First-principles data

We ran r²SCAN+rVV10 on r²SCAN geometries on an interstitial Fe solute atom in hydrogenated amorphous silicon carbonitride SiCN:H (39% H) (in charge state -1, E_F = (E_VBM + E_CBM)/2, averaged over the most favourable site per cell) (remark: not checked against measurements; the glass is a bond-switching model) and found that its incorporation energy with respect to bulk Fe is 2.62 eV and its solution energy referenced to the isolated Fe atom is -2.26 eV. We ran r2SCAN meta-GGA on Be on Si's site in RuSi (Pm-3m) (rich limits set by the pure elements or spontaneous vacancies, ignoring other compounds) (remark: not checked against measurements; may not be converged with the cell's size) and found that its Be impurity formation energy in the Ru-rich limit, referenced to bulk Be is -0.80 eV and its Be impurity formation energy in the Si-rich limit, referenced to bulk Be is -0.53 eV. When ruthenium in an interstitial position (Ruᵢ) in TaN (tantalum(III) nitride) (P6̄2m, no. 189) is calculated with r2SCAN meta-GGA (remark: not checked against measurements; may not be converged with the cell's size), the E_sol(Ru) vs. bulk Ru is 7.82 eV. We ran optB86b-vdW on r²SCAN geometries on an osmium substitutional on carbon (Os(C)) in MoC (molybdenum monocarbide) (P6̄m2, no. 187) (chemical-potential range limited by precipitation of the pure elements or by vacancies forming spontaneously, without other compounds as competing phases) (remark: not checked against measurements) and found that its Os impurity formation energy in the Mo-rich limit, referenced to bulk Os is 6.96 eV and its Os impurity formation energy in the C-rich limit, referenced to bulk Os is 7.41 eV. When a magnesium substitutional on silicon (Mg(Si)) in Ni₃Si (trinickel silicide) (Pm3̄m, no. 221) is calculated with PBEsol on r²SCAN geometries (remark: not checked against measurements), the defect formation energy of dissolved Mg, chemical potentials fixed by bulk Mg and bulk Si is 1.93 eV. When gold interstitial in amorphous Ta₃₉Al₁₄N₄₇ (largest interstitial voids as initial sites, relaxed, arithmetic mean over sites) is calculated with RPBE on r²SCAN geometries (remark: not checked against measurements; a learned potential made the glass), the incorporation energy with respect to bulk Au is 1.90 eV. We ran optB86b-vdW on r²SCAN geometries on a cadmium substitutional on nitrogen (Cd(N)) in Al1 N2 Ti1 (I4₁/amd, no. 141) (ordered alloy) (remark: not checked against measurements) and found that its solution energy of Cd relative to bulk Cd and N₂ is 12.25 eV. When carbon in an interstitial position (Cᵢ) in MoP (molybdenum monophosphide) (P6̄m2, no. 187) (stablest configuration, C reservoir: diamond) is calculated with PBEsol on rescaled r²SCAN geometries (remark: not checked against measurements), the dissolution energy neglecting zero-point vibrations is 3.82 eV. When silver in an interstitial position (Agᵢ) in ZrC (zirconium(IV) carbide) (Fm3̄m, no. 225) is calculated with PBEsol on r²SCAN geometries (remark: not checked against measurements; it pushes an atom of C off its site), the E_sol(Ag) vs. bulk Ag is 6.90 eV. When one Cl2 molecule in organosilicate glass (SiCOH) with CH3/Si = 1 (Si₂₂C₂₂O₃₃H₆₆ model) (most stable site in a single supercell, center 1.9 Å from the nearest unperturbed host atom, shortest guest–host distance d(Cl–H) = 2.66 Å) is calculated with PBE0-D3(BJ) on r²SCAN+rVV10 geometries (remark: not checked against measurements; the glass is a bond-switching model; for the intact gas, which may also react with the glass), the binding energy of the dissolved species in the host (free gas as zero, negative if bound) is -0.28 eV. We ran optB86b-vdW on r²SCAN geometries on interstitial Ni in TiSi2 (Cmcm) (remark: not checked against measurements) and found that its E_sol(Ni) vs. bulk Ni is 0.03 eV. We ran RPBE on r²SCAN geometries on a silicon substitutional on molybdenum (Si(Mo)) in Al1 Mo3 (Pm3̄n, no. 223) (remark: not checked against measurements) and found that its defect formation energy of dissolved Si, chemical potentials fixed by bulk Si and bulk Mo is 0.99 eV. When a niobium substitutional on titanium (Nb(Ti)) in TiB₂ (titanium diboride) (P6/mmm, no. 191) (chemical-potential range limited by precipitation of the pure elements or by vacancies forming spontaneously, without other compounds as competing phases) is calculated with PBEsol on r²SCAN geometries (remark: not checked against measurements; may not be converged with the cell's size), the Nb impurity formation energy in the Ti-rich limit, referenced to bulk Nb is 0.76 eV and the Nb impurity formation energy in the B-rich limit, referenced to bulk Nb is -2.63 eV. When zinc interstitial in amorphous Ti₄₇N₃₃O₂₀ (largest interstitial voids as initial sites, relaxed, arithmetic mean over sites) is calculated with PBEsol on r²SCAN geometries (remark: not checked against measurements; a learned potential made the glass; the glass settled further at some sites), the incorporation energy with respect to bulk Zn is 1.14 eV. When silver interstitial in amorphous Ni₅₀Zr₅₀ (largest interstitial voids as initial sites, relaxed, arithmetic mean over sites) is calculated with PBEsol on r²SCAN geometries (remark: not checked against measurements; a learned potential made the glass), the incorporation energy with respect to bulk Ag is 0.39 eV and the solution energy at the transition state of the lowest-barrier hop (bulk Ag reference) is 1.66 eV. When Mg_i in a-SiOCN:H (11% H) (in charge state +2, E_F = (E_VBM + E_CBM)/2, averaged over the most favourable site per cell) is calculated with DD-PBE0 on r²SCAN geometries (remark: not checked against measurements; the glass is a bond-switching model), the solution energy referenced to the isolated Mg atom is -1.43 eV. We ran r2SCAN meta-GGA on a lithium substitutional on aluminum (Li(Al)) in Al1 Os1 (Pm3̄m, no. 221) (remark: not checked against measurements) and found that its defect formation energy of dissolved Li, chemical potentials fixed by bulk Li and bulk Al is 2.45 eV. When one triplet O2 molecule in amorphous GeSe2 (at one cell's lowest site, centred 3.32 Å from the nearest atom of the undisturbed glass, closest contact O to Ge 3.33 Å) is calculated with PBE0-D3(BJ) on r²SCAN+rVV10 geometries (remark: not checked against measurements; a learned potential made the glass; the search can miss sites where the gas takes an electron or reacts), the binding energy of the dissolved species in the host (free gas as zero, negative if bound) is -0.14 eV. We ran optB86b-vdW on r²SCAN geometries on an osmium substitutional on silicon (Os(Si)) in Pd₂Si (dipalladium silicide) (P6̄2m, no. 189) (most stable of the symmetry-inequivalent sites) (remark: not checked against measurements) and found that its defect formation energy of dissolved Os, chemical potentials fixed by bulk Os and bulk Si is 4.31 eV. When a tin substitutional on ruthenium (Sn(Ru)) in Ru1 Ti1 (Pm3̄m, no. 221) is calculated with optB86b-vdW on r²SCAN geometries (remark: not checked against measurements), the defect formation energy of dissolved Sn, chemical potentials fixed by bulk Sn and bulk Ru is 1.98 eV. We ran HSE06 on r²SCAN geometries on an extra Ru atom in amorphous GeSe (charge +3, Fermi level at mid-gap, mean over cells' lowest sites) (remark: not checked against measurements; a learned potential made the glass; charge or spin leaves the guest in some cells; an electronic state is unsure) and found that its solution energy referenced to the isolated Ru atom is -5.11 eV. When one excess W atom in amorphous carbon hydrogenated to 36 at.% H (in charge state +1, E_F = (E_VBM + E_CBM)/2, averaged over the most favourable site per cell) is calculated with r2SCAN meta-GGA (remark: not checked against measurements; the glass is a bond-switching model; the glass settled further in some cells), the incorporation energy with respect to bulk W is 4.10 eV and the solution energy referenced to the isolated W atom is -3.82 eV. When a ruthenium substitutional on rhodium (Ru(Rh)) in RhSi (rhodium monosilicide) (Pnma, no. 62) (chemical-potential range limited by precipitation of the pure elements or by vacancies forming spontaneously, without other compounds as competing phases) is calculated with PBEsol on r²SCAN geometries (remark: not checked against measurements), the Ru impurity formation energy in the Rh-rich limit, referenced to bulk Ru is 0.51 eV and the Ru impurity formation energy in the Si-rich limit, referenced to bulk Ru is -1.26 eV. When Pd on Ti's site in Ti (P63/mmc) is calculated with optB86b-vdW on r²SCAN geometries (remark: not checked against measurements), the E_sol(Pd) vs. bulk Pd is -0.90 eV. When an antimony substitutional on carbon (Sb(C)) in Al1 C1 Ti2 (P6₃/mmc, no. 194) is calculated with RPBE on r²SCAN geometries (remark: not checked against measurements), the solution energy of Sb relative to bulk Sb and diamond is 6.39 eV. When one Ar atom in TiSi₂O₆ (amorphous) (most stable site in a single supercell, center 2.72 Å from the nearest unperturbed host atom, shortest guest–host distance d(Ar–O) = 2.95 Å) is calculated with PBE0-D3(BJ) on r²SCAN+rVV10 geometries (remark: not checked against measurements; a learned potential made the glass; bonds of the glass change; counted from a lower form of the glass), the binding energy of the dissolved species in the host (free gas as zero, negative if bound) is 0.04 eV. When an yttrium substitutional on platinum (Y(Pt)) in PtAl₂ (platinum dialuminide) (Fm3̄m, no. 225) is calculated with RPBE on r²SCAN geometries (remark: not checked against measurements), the defect formation energy of dissolved Y, chemical potentials fixed by bulk Y and bulk Pt is 3.29 eV. We ran r2SCAN meta-GGA on K on Ru's site in Ru2Al3 (I4/mmm) (rich limits set by the pure elements or spontaneous vacancies, ignoring other compounds) (remark: not checked against measurements; may not be converged with the cell's size) and found that its K impurity formation energy in the Ru-rich limit, referenced to bulk K is 6.93 eV and its K impurity formation energy in the Al-rich limit, referenced to bulk K is 5.02 eV. When interstitial Os in Ti3SiC2 (P63/mmc) is calculated with optB86b-vdW on r²SCAN geometries (remark: not checked against measurements), the E_sol(Os) vs. bulk Os is 1.29 eV. We ran PBEsol on r²SCAN geometries on an antimony substitutional on niobium (Sb(Nb)) in Nb₂N (niobium subnitride) (P3̄1m, no. 162) (remark: not checked against measurements) and found that its defect formation energy of dissolved Sb, chemical potentials fixed by bulk Sb and bulk Nb is 3.69 eV. We ran HSE06 on r²SCAN geometries on zinc interstitial in amorphous SrTiO₃ (charge state 0, ground-state site in each structural model, averaged over models) (remark: not checked against measurements; a learned potential made the glass) and found that its solution energy referenced to the isolated Zn atom is 0.66 eV. When a scandium substitutional on silicon (Sc(Si)) in Ni₂Si (dinickel silicide) (Pnma, no. 62) (chemical-potential range limited by precipitation of the pure elements or by vacancies forming spontaneously, without other compounds as competing phases) is calculated with RPBE on r²SCAN geometries (remark: not checked against measurements), the Sc impurity formation energy in the Ni-rich limit, referenced to bulk Sc is -0.96 eV and the Sc impurity formation energy in the Si-rich limit, referenced to bulk Sc is 0.58 eV.